Computed values

## Ga2SnBi2 (I4/mmm), (001) surface
r²SCAN+rVV10 results
surface energy σ: 0.40 J m⁻²

## In₄Al₃P₇ (Imm2)
DFT-r2SCAN results
E_form: -0.53 eV atom⁻¹